Simulation summary

Formula	Case	Functional	Remark	Result
amorphous Si4O5N2	reaction Si-O + HCl → Si-Cl + H-O of one molecule with one Si-O bond, at one 1.63 Å bond picked for a low transition state, with the attacked Si bonded to 3 O and 1 N, and the leaving O to 2 Si at an angle of 131° to the bond	PBE0-D3(BJ) on r2SCAN+rVV10 geometries	a learned potential made the glass; the attacked bond doesn't fully break	theoretical electronic gap of the cell at k = 0 in the transition state (TS) 5.87 eV; theoretical cell bandgap at the Γ point after the reaction 5.86 eV
amorphous La2O3 network	reaction La-O + H2O → La-OH + H-O of one molecule with one La-O bond, single site chosen for a low-energy product: bond length 2.39 Å, La under attack bound to 6 O, departing O bound to 3 La with angles of 105° and 106° to that bond	PBE0-D3(BJ) on r2SCAN+rVV10 geometries	a learned potential made the glass	theoretical band gap at Γ of the host cell before the molecule is added 5.65 eV
porous organosilicate glass (SiCOH) with two methyl groups to three Si (modelled as Si27C18O45H54)	reaction Si-O + H2S → Si-SH + H-O of one molecule with one Si-O bond, at one 1.63 Å bond picked as typical, with the attacked Si bonded to 3 O and 1 C, and the leaving O to 2 Si at an angle of 143° to the bond	r2SCAN+rVV10	the glass is a bond-switching model	theoretical band gap at Γ of the host cell before the molecule is added 6.33 eV; theoretical reactant-state energy gap of the cell at the Gamma point (molecule alongside) 5.14 eV; theoretical electronic gap of the cell at k = 0 in the transition state (TS) 4.70 eV; theoretical cell bandgap at the Γ point after the reaction 5.28 eV
hydrogenated amorphous silicon carbide (SiC:H) with 42% H (modelled as Si40C44H60)	reaction Si-CH3 + HBr → Si-Br + CH4 of one molecule with one Si-CH3 bond, at one 1.87 Å bond picked for a low transition state, with the attacked Si bonded to 1 H and 3 C, and the leaving C to 3 H and 1 Si at angles of 107°, 112° and 114° to the bond	PBE0-D3(BJ) on r2SCAN+rVV10 geometries	the glass is a bond-switching model; a higher saddle may lie on the way	theoretical electronic gap of the cell at k = 0 in the transition state (TS) 4.15 eV
standard-density a-SiO2 network prepared by the bond-switch technique	reaction Si-O + HBr → Si-Br + H-O of one molecule with one Si-O bond, for one representative 1.6 Å Si–O bond, attacked Si coordinated by 4 O, leaving O by 2 Si, Si–O–Si angle 147°	PBE0-D3(BJ) on r2SCAN+rVV10 geometries	the glass is a bond-switching model; the highest of 3 saddles; the attacked bond doesn't fully break; a higher saddle may lie on the way	theoretical electronic gap of the cell at k = 0 in the transition state (TS) 5.06 eV
amorphous HfSiO4 network	reaction Hf-O + CH3OH → Hf-OCH3 + H-O of one molecule with one Hf-O bond, at one 1.98 Å bond in a linkage with Hf–O–Si angle 142°, chosen for a low saddle-point energy, nearest neighbours 6 O for the attacked Hf and 1 Si plus 1 Hf for the leaving O	r2SCAN+rVV10	a learned potential made the glass; the attacked bond doesn't fully break	theoretical cell bandgap at the Γ point after the reaction 4.87 eV
amorphous Y2Si2O7 network	reaction Y-O + NH3 → Y-NH2 + H-O of one molecule with one Y-O bond, attack at the Y of one YO7 unit, on a typical 2.37 Å bond whose leaving O is linked to 1 Si and 2 Y at 87° and 129° to it	PBE0-D3(BJ) on r2SCAN+rVV10 geometries	a learned potential made the glass; the attacked bond doesn't fully break	theoretical electronic gap of the cell at k = 0 in the transition state (TS) 6.76 eV; theoretical cell bandgap at the Γ point after the reaction 6.78 eV
amorphous InGaZnO4 network	reaction Zn-O + HBr → Zn-Br + H-O of one molecule with one Zn-O bond, a single bond of length 2.05 Å selected for low TS energy, target Zn bound to 4 O, departing O bound to 2 Ga plus 2 Zn at 99°, 113° and 126° from the bond	PBE0-D3(BJ) on r2SCAN+rVV10 geometries	a learned potential made the glass	theoretical band gap at Γ of the host cell before the molecule is added 3.34 eV
organosilicate glass (SiCOH) with one methyl group to each Si (modelled as Si22C22O33H66)	reaction Si-O + CH3OH → Si-OCH3 + H-O of one molecule with one Si-O bond, at one 1.63 Å bond picked as typical, with the attacked Si bonded to 3 O and 1 C, and the leaving O to 2 Si at an angle of 130° to the bond	r2SCAN+rVV10	the glass is a bond-switching model	theoretical band gap at Γ of the host cell before the molecule is added 5.91 eV; theoretical reactant-state energy gap of the cell at the Gamma point (molecule alongside) 5.28 eV; theoretical electronic gap of the cell at k = 0 in the transition state (TS) 5.80 eV; theoretical cell bandgap at the Γ point after the reaction 5.90 eV
amorphous Hf2Si2O5N2 network	reaction Hf-O + HCl → Hf-Cl + H-O of one molecule with one Hf-O bond, at one 2.02 Å bond picked for a low transition state, with the attacked Hf bonded to 3 O and 2 N, and the leaving O to 1 Si and 1 Hf at an angle of 104° to the bond	PBE0-D3(BJ) on r2SCAN+rVV10 geometries	a learned potential made the glass	theoretical band gap at Γ of the host cell before the molecule is added 4.96 eV; theoretical reactant-state energy gap of the cell at the Gamma point (molecule alongside) 4.97 eV
a-SiO_x with x = 1.75 (simulation cell: Si40O70)	reaction Si-Si + NH3 → Si-NH2 + H-Si of one molecule with one Si-Si bond, at one representative 2.32 Å bond, attacked Si coordinated to 3 O and 1 Si, leaving Si coordinated to 2 O and 2 Si at 106°, 106° and 117° to that bond	PBE0-D3(BJ) on r2SCAN+rVV10 geometries	the glass is a bond-switching model	theoretical band gap at Γ of the host cell before the molecule is added 6.75 eV; theoretical reactant-state energy gap of the cell at the Gamma point (molecule alongside) 6.76 eV; theoretical cell bandgap at the Γ point after the reaction 7.11 eV
amorphous HfAl2O5	reaction Al-O + HCl → Al-Cl + H-O of one molecule with one Al-O bond, at one 1.8 Å bond picked as typical, with the attacked Al bonded to 5 O, and the leaving O to 2 Al and 1 Hf at angles of 101° and 103° to the bond	PBE0-D3(BJ) on r2SCAN+rVV10 geometries	a learned potential made the glass	theoretical band gap at Γ of the host cell before the molecule is added 6.58 eV
amorphous Zn2SiO4 network	reaction Zn-O + CH3OH → Zn-OCH3 + H-O of one molecule with one Zn-O bond, attack at the Zn of one ZnO4 unit, on a typical 1.97 Å bond whose leaving O is linked to 1 Si and 2 Zn at 117° and 130° to it	PBE0-D3(BJ) on r2SCAN+rVV10 geometries	a learned potential made the glass; leaves out any barrier to the bond's final parting	theoretical electronic gap of the cell at k = 0 in the transition state (TS) 4.25 eV
amorphous In2O3	reaction In-O + H2S → In-SH + H-O of one molecule with one In-O bond, at one 2.15 Å bond picked as typical, with the attacked In bonded to 6 O, and the leaving O to 3 In at angles of 90° and 119° to the bond	PBE0-D3(BJ) on r2SCAN+rVV10 geometries	a learned potential made the glass; the molecule falls apart with no barrier	theoretical cell bandgap at the Γ point after the reaction 2.83 eV
amorphous organosilica (SiCOH) with a quarter of its siloxane linkages replaced by Si-CH2-Si (represented by Si32C16O48H32)	reaction Si-C + CH3OH → Si-OCH3 + H-C of one molecule with one Si-C bond, attack at the Si of one SiO2C2 unit, 1.85 Å bond taken as typical, leaving C attached to 2 H and 2 Si at 109°, 109° and 110° to this bond	PBE0-D3(BJ) on r2SCAN+rVV10 geometries	the glass is a bond-switching model	theoretical band gap at Γ of the host cell before the molecule is added 7.13 eV; theoretical reactant-state energy gap of the cell at the Gamma point (molecule alongside) 7.22 eV; theoretical electronic gap of the cell at k = 0 in the transition state (TS) 7.10 eV; theoretical cell bandgap at the Γ point after the reaction 7.17 eV
amorphous GeS2 network	reaction S-S + HCl → S-Cl + H-S of one molecule with one S-S bond, one bond chosen as typical (2.06 Å), attacked S coordinated by 1 S and 1 Ge, leaving S by 1 S and 1 Ge, angle to the bond 95°	PBE0-D3(BJ) on r2SCAN+rVV10 geometries	a learned potential made the glass; the highest of 2 saddles	theoretical electronic gap of the cell at k = 0 in the transition state (TS) 3.11 eV
amorphous SiOCN with 11% H (modelled as Si40O40N18C10H14)	reaction Si-N + HBr → Si-Br + H-N of one molecule with one Si-N bond, at one 1.78 Å bond picked as typical, with the attacked Si bonded to 1 O, 2 N and 1 C, and the leaving N to 3 Si at angles of 109° and 126° to the bond	PBE0-D3(BJ) on r2SCAN+rVV10 geometries	the glass is a bond-switching model; the attacked bond doesn't fully break	theoretical electronic gap of the cell at k = 0 in the transition state (TS) 5.57 eV; theoretical cell bandgap at the Γ point after the reaction 5.44 eV
amorphous AlN	reaction Al-N + CH3OH → Al-OCH3 + H-N of one molecule with one Al-N bond, at one 1.89 Å bond picked as typical, with the attacked Al bonded to 4 N, and the leaving N to 4 Al at angles of 100°, 121° and 122° to the bond	r2SCAN+rVV10	a learned potential made the glass; the molecule falls apart with no barrier; the attacked bond doesn't fully break	theoretical cell bandgap at the Γ point after the reaction 3.03 eV
borophosphosilicate glass with three B and two P to 14 Si (modelled as Si28B6P4O75)	reaction B-O + CH3OH → B-OCH3 + H-O of one molecule with one B-O bond, at one 1.35 Å bond picked for a low product, with the attacked B bonded to 3 O, and the leaving O to 1 B and 1 Si at an angle of 155° to the bond	PBE0-D3(BJ) on r2SCAN+rVV10 geometries	the glass is a bond-switching model; a higher saddle may lie on the way	theoretical electronic gap of the cell at k = 0 in the transition state (TS) 7.40 eV
amorphous Nb2O5 network	reaction Nb-O + HF → Nb-F + H-O of one molecule with one Nb-O bond, for one representative 1.83 Å Nb–O bond, attacked Nb coordinated by 5 O, leaving O by 2 Nb, Nb–O–Nb angle 136°	PBE0-D3(BJ) on r2SCAN+rVV10 geometries	a learned potential made the glass; the attacked bond doesn't fully break; a higher saddle may lie on the way	theoretical electronic gap of the cell at k = 0 in the transition state (TS) 4.82 eV
amorphous GeO2 network	reaction Ge-O + CH3OH → Ge-OCH3 + H-O of one molecule with one Ge-O bond, for one representative 1.76 Å Ge–O bond, attacked Ge coordinated by 4 O, leaving O by 2 Ge, Ge–O–Ge angle 116°	PBE0-D3(BJ) on r2SCAN+rVV10 geometries	a learned potential made the glass	theoretical band gap at Γ of the host cell before the molecule is added 6.01 eV; theoretical reactant-state energy gap of the cell at the Gamma point (molecule alongside) 5.71 eV; theoretical cell bandgap at the Γ point after the reaction 5.23 eV
H12Si108 model of a-Si:H with 10% H	reaction Si-Si + CH3OH → Si-OCH3 + H-Si of one molecule with one Si-Si bond, at one 2.45 Å bond picked for a low transition state, with the attacked Si bonded to 1 H and 3 Si, and the leaving Si to 4 Si at angles of 109°, 119° and 122° to the bond	PBE0-D3(BJ) on r2SCAN+rVV10 geometries	a learned potential made the glass	theoretical band gap at Γ of the host cell before the molecule is added 2.33 eV; theoretical reactant-state energy gap of the cell at the Gamma point (molecule alongside) 2.33 eV; theoretical electronic gap of the cell at k = 0 in the transition state (TS) 2.17 eV; theoretical cell bandgap at the Γ point after the reaction 2.35 eV
amorphous SrTiO3 network	reaction Ti-O + HF → Ti-F + H-O of one molecule with one Ti-O bond, at one 1.84 Å bond picked for a low product, with the attacked Ti bonded to 5 O, and the leaving O to 1 Ti and 4 Sr at angles of 89°, 95°, 105° and 159° to the bond	PBE0-D3(BJ) on r2SCAN+rVV10 geometries	a learned potential made the glass; the molecule falls apart with no barrier; the attacked bond doesn't fully break	theoretical cell bandgap at the Γ point after the reaction 5.69 eV
amorphous CaMgSi2O6 network	reaction Mg-O + NH3 → Mg-NH2 + H-O of one molecule with one Mg-O bond, one 1.96-Å bond chosen as typical, the Mg under attack bonded to 4 O, the departing O to 1 Si, 1 Mg and 1 Ca at 104° and 127° to that bond	PBE0-D3(BJ) on r2SCAN+rVV10 geometries	a learned potential made the glass	theoretical band gap at Γ of the host cell before the molecule is added 6.39 eV; theoretical reactant-state energy gap of the cell at the Gamma point (molecule alongside) 6.44 eV